LDA predicts that antipolar orthorhombic HfO₂ (Pbca) with 3.12% N substitution on the anion sublattice and 1.56% compensating vacancies on the O sublattice (lattice-matched to the (111) plane of the polar phase at 0% biaxial strain, in its own lowest-energy orientation, Hf₃₂O₆₁N₂ supercell) (remark: not checked against measurements) has a minimum pseudocubic lattice parameter of 4.958 Å, an intermediate pseudocubic lattice parameter of 5.028 Å and a maximum pseudocubic lattice parameter of 5.174 Å.
r²SCAN ΔSCF on HSE06 geometries gives an O atom (bonded to 2 Si at 1.69 to 1.70 Å, 1 Hf at 2.52 Å and 1 Zr at 2.79 Å; 2.8 Å from the defect's centre; 0.4 Å into the amorphous SiO2 from the interface) at an O vacancy with added Cl (charge +1; 0.1 Å into the amorphous SiO2 from the interface) in a stack of (100)-oriented orthorhombic Hf₀.₅Zr₀.₅O₂ on amorphous SiO₂ (remark: atoms' shifts narrowly missed their lab check; one small model of the interface; the alloy is an ordered stand-in; includes this model's interface dipole) an O 1s core-level shift from the average line within undefected orthorhombic-phase Hf₀.₅Zr₀.₅O₂ of 2.42 eV.
r2SCAN gives a Mn_{Hf} center in hafnon (hafnium orthosilicate) (total magnetization (μB): 4 for q = -1, 5 for q = -2) (remark: from an extrapolated curve; such barriers missed their lab check, and real ones can be far lower) a classical thermal barrier for electron capture from the 1D configuration-coordinate model, starting charge state -1 of 0.95 eV.
r²SCAN + T-matrix and Boltzmann transport gives a Bi_{C} center in cubic diamond (carbon) (neutral charge state with 1 unpaired electron) (remark: this method missed its lab check; leaves out scattering by the defect's spin or reorientation) a defect concentration giving ΔκL/κL,0 = −10% at 300 K of 9.1e+17 cm⁻³ and a defect concentration giving ΔκL/κL,0 = −50% at 300 K of 1.4e+19 cm⁻³.
r2SCAN gives an α-In₂Se₃-structured GaInS₂Se monolayer ordered S-Ga-Se-In-S from its bottom face (polar starting point (bottom metal in tetrahedra, top metal in octahedra), relaxed) (remark: not checked against measurements; another form is lower than the polar one) a valence band maximum with respect to the top-surface vacuum level of -6.807 eV and a CBM vs. vacuum (top surface) of -5.981 eV.
HSE06 predicts that the (Mo_{In}–Vac_{In}) defect complex in bixbyite indium sesquioxide (charge +1, spin 1/2, on the In site with 6 O at a mean 2.18 Å and the In site with 6 O at a mean 2.19 Å, about C1 symmetry, nucleus: Mo with 6 O at 1.75 to 2.20 Å, part of the defect, 5.45 Å from the atom with the most spin) (remark: transition-metal guests' couplings missed their lab check; this charge is never the stable one) has an isotropic ⁹⁵Mo hyperfine coupling a of 0.01 MHz and an anisotropic ⁹⁵Mo hyperfine constant b (A∥ = a + 2b) of -0.03 MHz.
LAK on r²SCAN geometries predicts that InAs (F-43m) with Sc replacing 1.56% of the In atoms (2.8×10²⁰ cm⁻³) (periodically arranged neutral impurities, cell dimensions from r2SCAN+rVV10 for the undoped crystal, no spin-orbit interaction) (remark: not checked against measurements) has a zone-folding-corrected conduction-band group velocity relative to the undoped band's, at the Fermi level that one electron per dopant would give of 0.93, a spectral weight of the unfolded conduction band at the hypothetical EF for n = N_dopant of 94 %, a proportion of conduction-band wavefunction weight on Sc sites at EF assuming one electron per dopant of 2.5 % and a CB weight on replaced host atom (undoped, at EF for n = N_dopant) of 0.9 %.
r2SCAN predicts that an O atom (bonded to 3 In and 1 Ga at 1.80 to 2.52 Å) in a-InGaZnO₄ model prepared by cooling at 3 K/ps (non-defective cell, melt-quench realization 6) (remark: such values missed their lab check; a learned potential made the glass; the sign means little, as η is near 1) has a NQCC C_Q for ¹⁷O of -2.27 MHz and an asymmetry ηQ of the quadrupole coupling tensor of 0.94.
HSE06 on r²SCAN geometries gives a metal with a share of the trapped electrons at interstitial H (charge -1; with two electrons trapped on metals) in amorphous indium-zinc oxide (1:2 In:Zn) (remark: such values missed their lab check; a learned potential made the glass; most sites may ionize in a larger cell; most sites include a lasting rearrangement of the glass; most sites are probably less stable than at charge +1) a site-averaged magnitude of the ⁶⁷Zn NMR quadrupolar coupling C_Q (16 such Zn sites) of 20.2 MHz, a min abs(C_Q) of ⁶⁷Zn over 16 sites where the atom is Zn of 11.5 MHz, a maximum absolute nuclear quadrupole coupling constant C_Q of zinc-67 among 16 sites where that atom is zinc of 42.4 MHz and a spread (1 s.d.) in the absolute value of the nuclear quadrupole coupling constant C_Q of ⁶⁷Zn among 16 sites where the atom is zinc of 7.3 MHz.
rev-vdW-DF2 with HSE06 band edges predicts that an I_{As} center in Al₂SbAs (P4̄m2) (ordered alloy, chemical potentials referenced to the elemental phases) (remark: not converged with the cell's size; not checked against measurements) has an energy of defect formation with the Fermi level at the gap centre of 1.59 eV and an energetically most favorable charge state, Fermi level halfway between VBM and CBM of 2 e.
r²SCAN on HSE06 geometries predicts that the (C_{O}–Cl_{O}) defect complex in m-zirconium oxide (charge -2, spin 1/2, on the O site with 4 Zr at a mean 2.21 Å and the O site with 3 Zr at a mean 2.09 Å, about C1 symmetry, nucleus: O with 4 Zr at 2.11 to 2.31 Å, 2.11 Å from the atom with the most spin) has an oxygen-17 quadrupole coupling constant (QCC) of -0.32 MHz and a spin density integrated over the atom's Voronoi cell of 0.068 electrons.
rev-vdW-DF2 predicts that the band of the bend of OH bonded to Al (mixed with the symmetric Al-O stretch of OH bonded to Al; skeletal bend at Al bonded to four O; the higher in wavenumber of 2 such; one mode per cell) at the reacting site before the step Al-O-H* + HfCl4 → Al-O-HfCl3* + HCl (earlier: AlMe3 monomer binds at O-H and loses Me as CH4, then H2O replaces the grafted group's Me with OH, releasing CH4 (twice)) on α-cristobalite SiO₂(101) surface with 4.9 single silanol groups per nm² (1.6 nm² per periodic cell) (remark: such values missed their lab check in r2SCAN+rVV10; less sure, as it couples to atoms that were held) has a band position (harmonic approximation) of 786 cm^-1.
rev-vdW-DF2 gives the TS for F penetration into the Ni/Si-terminated NiSi(010) surface (axes b < a < c, the most weakly bound atom of an adsorbed layer of 5.2 F atoms/nm² (3 per cell), with the others left on the surface, between its most stable site on the surface and that up to 2.15 Å deep) (remark: the saddle leads to a state with a displaced host atom) a z(F) − z(top atoms of clean surface) of -1.75 Å, a r(F–nearest Si) of 1.70 Å, a nearest-neighbor F–F distance between this atom and the rest of the layer of 4.51 Å and a net Bader charge of F of -0.91 e.
binary-encounter-Bethe (BEB) theory on G0W0 levels//ωB97X-D3(BJ) gives gaseous N2H (name: diazenyl radical) (remark: not checked against measurements) an electron-impact TICS at 10 eV of 0.0329 Å², an electron-impact TICS at 12 eV of 0.146 Å², an electron-impact TICS at 15 eV of 0.315 Å², an electron-impact TICS at 20 eV of 0.976 Å², an electron-impact TICS at 30 eV of 2.14 Å² and an electron-impact TICS at 50 eV of 3.27 Å².
DD-r²SCAN gives nickel diffusing interstitially in sinoite (disilicon dinitride oxide) (path: the lowest for long-range travel along one line, charge 0) (remark: a rival form or path lies close; not checked against measurements) a volume of migration, defined as +∂Em/∂p of 2.8 Å³, a dE_m/dε for in-plane biaxial strain, (001) plane (ε > 0 in tension) of -31 meV/% and a dE_m/dε (uniaxial stress ∥ [100], tensile ε > 0) of -1 meV/%.
r2SCAN predicts that the Si-H pair (Si on Ru's site and interstitial H) in Ru (P63/mmc) (96-site supercell, 3.30 Å apart, sharing 3 host neighbours, H beside 6 Ru) has a minimum H-Ru distance of 1.93 Å.